{"formula": "Eu2O2(CO3)", "sg": "Cmcm, orthorhombic", "xc": "DFT-r2SCAN", "average electron effective mass [m0]": 11.00}
{"formula": "spinel magnesium thioaluminate", "xc": "DFT-r2SCAN", "average electron effective mass [m0]": 0.41}
{"formula": "dolomite-type SrSn(BO3)2", "xc": "DFT-r2SCAN", "average electron effective mass [m0]": 0.66}
{"formula": "CoFeCrO4", "sg": "P41, tetragonal", "xc": "r2SCAN+U", "average electron effective mass [m0]": 14.00}
{"formula": "Rb5InI6", "sg": "C2/m, monoclinic", "xc": "r2SCAN+rVV10", "average electron effective mass [m0]": 1.10}
{"formula": "Tl6SCl4", "sg": "P4/mnc", "xc": "r2SCAN+rVV10", "average electron effective mass [m0]": 0.38}
{"formula": "Ac4PdO7", "sg": "C2/m, monoclinic", "xc": "DFT-r2SCAN", "average electron effective mass [m0]": 0.49}
{"formula": "InAtBr", "sg": "Cm, monoclinic", "xc": "r2SCAN+rVV10", "average electron effective mass [m0]": 0.98}
{"formula": "CsFeHfS3", "sg": "P-1, triclinic", "xc": "DFT-r2SCAN", "average electron effective mass [m0]": 1.60}
{"formula": "HgCoBr4", "sg": "P-42c", "xc": "r2SCAN+U+rVV10", "average electron effective mass [m0]": 0.31}
{"formula": "Cs2MnBr5", "sg": "P4/mmm, tetragonal", "xc": "r2SCAN+U+rVV10", "average electron effective mass [m0]": 7.70}
{"formula": "Ba3B2Se6", "sg": "C2/m, monoclinic", "xc": "r2SCAN+rVV10", "average electron effective mass [m0]": 1.10}
{"formula": "diopside-type CaMgGe2O6", "xc": "DFT-r2SCAN", "average electron effective mass [m0]": 0.42}
{"formula": "C7H10NO5P", "sg": "P-1, triclinic", "xc": "r2SCAN+rVV10", "average electron effective mass [m0]": 3.50}
{"formula": "FrBrCl", "sg": "I4/mmm, tetragonal", "xc": "r2SCAN+rVV10", "average electron effective mass [m0]": 1.90}
{"formula": "CsAuSe3", "sg": "C2/c", "xc": "r2SCAN+rVV10", "average electron effective mass [m0]": 0.41}
{"formula": "Ra3CoNb2O9", "sg": "P-3m1", "xc": "r2SCAN+U", "average electron effective mass [m0]": 1.20}
{"formula": "K3In3SnBr8", "sg": "R-3m, rhombohedral", "xc": "r2SCAN+rVV10", "average electron effective mass [m0]": 0.52}
{"formula": "MnTiTaO6", "sg": "P42nm, tetragonal", "xc": "r2SCAN+U", "average electron effective mass [m0]": 15.00}
{"formula": "C16H15N3O3S", "sg": "P-1, triclinic", "xc": "r2SCAN+rVV10", "average electron effective mass [m0]": 2.60}
{"formula": "CsPO3 (caesium metaphosphate)", "sg": "P21/c, monoclinic", "xc": "DFT-r2SCAN", "average electron effective mass [m0]": 0.46}
{"formula": "Na2PdTeO6", "sg": "P-31c", "xc": "DFT-r2SCAN", "average electron effective mass [m0]": 2.60}
{"formula": "K2CoO2", "sg": "P21/c, monoclinic", "xc": "r2SCAN+U", "average electron effective mass [m0]": 0.77}
{"formula": "Rb3PbHg2F9", "sg": "P-3m1", "xc": "DFT-r2SCAN", "average electron effective mass [m0]": 0.42}